First-principles data

We ran r²SCAN on InAs (F-43m) with Te on 3.12% of the As sites (5.6×10²⁰ cm⁻³) (periodic array of neutral dopants, at the undoped r2SCAN+rVV10 lattice, no spin-orbit coupling) (remark: not checked against measurements) and found that its number of conduction electrons per impurity atom is 1.
We ran r²SCAN on 3C-SiC (F-43m) with Te on 6.25% of the C sites (3.0×10²¹ cm⁻³) (periodic array of neutral dopants, at the undoped r2SCAN lattice, no spin-orbit coupling) (remark: not checked against measurements) and found that its number of conduction electrons per impurity atom is 2.
When SnO2 (P42/mnm) with Sb on 4.17% of the Sn sites (1.1×10²¹ cm⁻³) (periodic array of neutral dopants, at the undoped r2SCAN lattice, no spin-orbit coupling) is calculated with TASK on r2SCAN geometries (remark: not checked against measurements), the number of conduction electrons per impurity atom is 1.
We ran r²SCAN on InGaZnO4 (R3m) containing 3.1×10²¹ cm⁻³ of Nb_Zn defects (25% of Zn sites) (crystal with Ga and Zn in separate layers, periodic array of neutral dopants, at the undoped r2SCAN lattice, no spin-orbit coupling) (remark: not checked against measurements; one dopant per cell can't show mixed charge states) and found that its number of conduction electrons per impurity atom is 1.
We ran HSE06 on r2SCAN geometries on InAs:S (F-43m, N_S = 5.6×10²⁰ cm⁻³, 3.12% of As sites) (periodic array of neutral dopants, at the undoped r2SCAN+rVV10 lattice, no spin-orbit coupling) (remark: not checked against measurements) and found that its number of conduction electrons per impurity atom is 1 and its computed energy gap of the pure host crystal is 0.381 eV.
When 4H-SiC (space group P6₃mc) with 1.56% of the Si atoms replaced by Sb (7.6×10²⁰ cm⁻³) (periodic array of neutral dopants, site beside 4 C (hexagonal), at the undoped r2SCAN lattice, site symmetry 3m, no spin-orbit coupling) is calculated with TASK on r2SCAN geometries (remark: not checked against measurements; another form is close in energy, and other methods may prefer it), the number of conduction electrons per impurity atom is 1.
We ran r²SCAN on GaAs:Sn (F-43m, N_Sn = 8.1×10²⁰ cm⁻³, 3.7% of Ga sites) (periodic array of neutral dopants, at the undoped r2SCAN lattice, no spin-orbit coupling) (remark: not checked against measurements) and found that its number of conduction electrons per impurity atom is 1.
When cubic SiC (3C, F-43m) with 3.12% of the carbon atoms replaced by bismuth (1.5×10²¹ cm⁻³) (periodic array of neutral dopants, at the undoped r2SCAN lattice, no spin-orbit coupling) is calculated with LAK on r2SCAN geometries (remark: not checked against measurements), the number of conduction electrons per impurity atom is 1.
When heavily antimony-doped SiGe (F-43m, 1.5×10²¹ dopant atoms/cm³ on 6.25% of the silicon sites) (ordered alloy, periodic array of neutral dopants, at the undoped r2SCAN lattice, no spin-orbit coupling) is calculated with LAK on r2SCAN geometries (remark: not checked against measurements), the number of conduction electrons per impurity atom is 1.
When the P6₃mc phase of ZnO with 2.08% of its zinc atoms replaced by titanium (8.8×10²⁰ cm⁻³) (periodic array of neutral dopants, at the undoped r2SCAN lattice, no spin-orbit coupling) is calculated with r²SCAN (remark: not checked against measurements), the number of conduction electrons per impurity atom is 2.
We ran LAK on r2SCAN geometries on heavily antimony-doped 3C-SiC (F-43m) with 0.926% silicon-site substitution (4.5×10²⁰ cm⁻³) (periodic array of neutral dopants, at the undoped r2SCAN lattice, no spin-orbit coupling) (remark: not checked against measurements) and found that its number of conduction electrons per impurity atom is 1.
When the P6₃mc phase of GaN with 2.08% of its nitrogen atoms replaced by tellurium (9.2×10²⁰ cm⁻³) (periodic array of neutral dopants, at the undoped r2SCAN lattice, no spin-orbit coupling) is calculated with r²SCAN (remark: not checked against measurements), the number of conduction electrons per impurity atom is 1.
When SnO2:H (P42/mnm, 1.56% of O sites, [H] = 8.6×10²⁰ cm⁻³) (periodic array of neutral dopants, at the undoped r2SCAN lattice, no spin-orbit coupling) is calculated with r²SCAN (remark: not checked against measurements), the number of conduction electrons per impurity atom is 1.
When 4H-SiC (P63mc) with P on 2.08% of the Si sites (1.0×10²¹ cm⁻³) (periodic array of neutral dopants, site beside 4 C (quasi-cubic), at the undoped r2SCAN lattice, site symmetry 3m, no spin-orbit coupling) is calculated with r²SCAN (remark: not checked against measurements; another form is close in energy, and other methods may prefer it), the number of conduction electrons per impurity atom is 1.
We ran r²SCAN on 1.56 at.% Sb-substituted Ge (Fd-3m, impurity density 6.8×10²⁰ cm⁻³) (periodic array of neutral dopants, at the undoped r2SCAN lattice, no spin-orbit coupling, conduction band edge taken at L) (remark: not checked against measurements) and found that its number of conduction electrons per impurity atom is 1.
We ran LAK on r2SCAN geometries on heavily phosphorus-doped SiGe (F-43m, 1.5×10²¹ dopant atoms/cm³ on 6.25% of the silicon sites) (ordered alloy, periodic array of neutral dopants, at the undoped r2SCAN lattice, no spin-orbit coupling) (remark: not checked against measurements) and found that its number of conduction electrons per impurity atom is 1.
When β-Ga2O3 (space group C2/m) doped with 9.5×10²⁰ cm⁻³ Cl substituting for 1.67% of the O (periodic array of neutral dopants, site beside 3 Ga (1 of them tetrahedral), at the undoped r2SCAN lattice, no spin-orbit coupling) is calculated with r²SCAN (remark: not checked against measurements), the number of conduction electrons per impurity atom is 1.
We ran TASK on r2SCAN geometries on the P6₃mc phase of ZnO with 1.39% of its zinc atoms replaced by silicon (5.9×10²⁰ cm⁻³) (periodic array of neutral dopants, at the undoped r2SCAN lattice, no spin-orbit coupling) (remark: not checked against measurements) and found that its number of conduction electrons per impurity atom is 2.
When InP (F-43m) with Te on 6.25% of the P sites (1.2×10²¹ cm⁻³) (periodic array of neutral dopants, at the undoped r2SCAN+rVV10 lattice, no spin-orbit coupling) is calculated with TASK on r2SCAN geometries (remark: not checked against measurements), the number of conduction electrons per impurity atom is 1.
We ran TASK on r2SCAN geometries on InGaZnO4 (R3m) containing 3.1×10²¹ cm⁻³ of F_O defects (6.25% of O sites) (crystal with Ga and Zn in separate layers, periodic array of neutral dopants, site beside 1 Ga and 3 Zn, at the undoped r2SCAN lattice, site symmetry 3m, no spin-orbit coupling) (remark: not checked against measurements; another form is close in energy, and other methods may prefer it) and found that its number of conduction electrons per impurity atom is 1.
We ran LAK on r2SCAN geometries on cubic SiC (3C, F-43m) with 6.25% of the silicon atoms replaced by phosphorus (3.0×10²¹ cm⁻³) (periodic array of neutral dopants, at the undoped r2SCAN lattice, no spin-orbit coupling) (remark: not checked against measurements) and found that its number of conduction electrons per impurity atom is 1.
When Ge (Fd-3m) with Sb on 0.781% of the Ge sites (3.4×10²⁰ cm⁻³) (periodic array of neutral dopants, at the undoped r2SCAN lattice, no spin-orbit coupling, conduction band edge taken at L) is calculated with r²SCAN (remark: not checked against measurements), the number of conduction electrons per impurity atom is 1.
When GaAs:Si (F-43m, N_Si = 3.4×10²⁰ cm⁻³, 1.56% of Ga sites) (periodic array of neutral dopants, at the undoped r2SCAN lattice, no spin-orbit coupling) is calculated with r²SCAN (remark: not checked against measurements), the number of conduction electrons per impurity atom is 1.
We ran HSE06 on r2SCAN geometries on GaAs:Se (F-43m, N_Se = 6.9×10²⁰ cm⁻³, 3.12% of As sites) (periodic array of neutral dopants, at the undoped r2SCAN lattice, no spin-orbit coupling) (remark: not checked against measurements) and found that its number of conduction electrons per impurity atom is 1 and its computed energy gap of the pure host crystal is 1.304 eV.